| Compound | Symmetry | Method | Volume [Å³/atom] |
|---|---|---|---|
| Mn2CrTe3 | P6322 | r²SCAN+rVV10 | 23.8 |
| Cs2CuFeCl6 | I4/mmm, #139 | r2SCAN | 25.8 |
| Y3Co6Sn5 | Immm | r2SCAN | 19.0 |
| CuBS2 | P-4m2, #115 | r2SCAN | 14.1 |
| CsRh4Zn2Si2 | P4/mmm, #123 | r2SCAN | 19.5 |
| Ca2LuF7 | Aem2, #39 | r2SCAN | 12.6 |
| La3OsI3 | P21/m | PBE | 38.4 |
| RbCuMn3S4 | Ima2 | PBE | 24.6 |